Simulation summary

* ZnO, $\mathrm{N_{O}}$-$\mathrm{Li_{i}}$ complex, charge 0, Cs symmetry, local vibrational mode: the 4th highest of 6: r2SCAN meta-GGA (remark: its lab check passed, but had no case like this; may lie within the host's longitudinal optical band) ν$_{harm}$(¹⁵N) − ν$_{harm}$(¹⁴N) for isotopic substitution of the defect N -1.5 cm^-1, isotope shift Δω of the harmonic mode frequency for the ⁶Li defect relative to the ⁷Li defect 18.5 cm^-1
* monoclinic ZrO$_{2}$ in P2$_{1}$/c, #14, $\mathrm{Hf_{Zr}}$-$\mathrm{N_{O}}$ complex, charge +4, at a 3-fold site of O, C1 symmetry, local vibrational mode: the 2nd highest of 2, an asymmetric O-N-O stretch: r2SCAN meta-GGA (remark: its lab check passed, but had no case like this) ν$_{harm}$(¹⁵N) − ν$_{harm}$(¹⁴N) for isotopic substitution of the defect N -18.8 cm^-1
* wurtzite GaN in P63mc, Na on Ga's site, charge -1, Cs but nearly C3v symmetry, local vibrational mode: the 8th highest of 8, mostly of atoms other than the defect's Na, in a phonon gap: r2SCAN meta-GGA (remark: its lab check passed, but had no case like this; a nearby empty level may soften the modes too much) Δω$_{harm}$ (¹⁴N → ¹⁵N at an N site 2.22 Å from the defect Na) -11.6 cm^-1
* polar orthorhombic HfO$_{2}$ in Pca2$_{1}$, #29, $\mathrm{N_{O}}$-$\mathrm{H_{i}}$ complex, charge +2, at a 3-fold site of O, C1 symmetry, local vibrational mode: the 2nd highest of 4, a bend or wag of H across its bond to N: r2SCAN meta-GGA harmonic frequency shift on replacing the defect's hydrogen with deuterium -357.3 cm^-1, harmonic isotopic frequency ratio ω_H/ω$_{D}$ (D substituted for the H atom of the defect) 1.350, ν$_{harm}$(¹⁵N) − ν$_{harm}$(¹⁴N) for isotopic substitution of the defect N -2.0 cm^-1, ¹⁶O → ¹⁸O isotope shift of the harmonic frequency for an O atom 1.50 Å from the defect N atom -3.3 cm^-1
* 4H-SiC, $\mathrm{B_{Si}}$-$\mathrm{Be_{Si}}$ complex, 4H polytype, charge -1, C1 symmetry, local vibrational mode: the 3rd highest of 3, mostly of atoms other than the defect's B and Be, in a phonon gap: r2SCAN meta-GGA (remark: its lab check passed, but had no case like this) Δν$_{harm}$ (¹²C→¹³C, one C at 1.80 Å from defect Be) -10.6 cm^-1
* hexagonal La$_{2}$O$_{3}$ in P$\bar{3}$m1, #164, $\mathrm{Si_{La}}$ defect, charge +1, nearly C3v symmetry, local vibrational mode: the 3rd highest of 3, mainly a stretch of O-Si: r2SCAN meta-GGA (remark: its lab check passed, but had no case like this) change in harmonic wavenumber when the defect's silicon-28 atom is replaced by silicon-30 -9.6 cm^-1
* bromellite (BeO), $\mathrm{B_{Be}}$-$\mathrm{H_{i}}$ complex, charge -4, C1 symmetry, local vibrational mode: the 2nd highest of 2, a bend or wag of H across its bond to B: r2SCAN meta-GGA (remark: the structure may be metastable in r2SCAN) change in harmonic wavenumber when the defect's boron-11 atom is replaced by boron-10 3.7 cm^-1, ¹⁶O → ¹⁸O isotope shift of the harmonic frequency for an O atom 1.52 Å from the defect B atom -3.6 cm^-1
* cubic Y2O3 in Ia-3, N on O's site next to Si on Y's site, charge +4, C1 symmetry, local vibrational mode: the 2nd highest of 6: r2SCAN meta-GGA (remark: its lab check passed, but had no case like this) change in harmonic wavenumber when the defect's silicon-28 atom is replaced by silicon-30 -14.3 cm^-1